HfZrSnS6 [R3] by Hartree-Fock -> computed band gap 7.35 eV
WC-type NbN [P-6m2], -1% (10-10) biaxial strain by HSE06 hybrid DFT -> computed band gap 0.00 eV; vs experiment: unstrained NbN (phase not stated): band gap = 0 eV (a metal, no gap)
Pb3ZnSTe3 [R3m] by evGW0@r²SCAN -> computed band gap 1.35 eV
Zr2TiN [P6_3/mmc] by DFT-LDA -> computed band gap 0.00 eV
GeBi2Te4 [R-3m], on the lattice of SnBi2Te4 by DD-r²SCANH -> computed band gap 1.03 eV; vs experiment: unstrained GeBi2Te4 (trigonal, R-3m): band gap = 0.19 eV
Ga5Al3TeSe7 [P3m1], -1.5% biaxial strain in the (0001) plane by rVV10 -> computed band gap 0.28 eV
RbLiBr2 [Immm], +0.75% uniaxial strain along [100] by DD-r²SCANH -> computed band gap 7.29 eV
ordered Al1.5Ga0.5SbBi [Fmm2] by WC (remark: doubtful: the gap is so narrow that the bands may be crossed or inverted) -> computed band gap 0.08 eV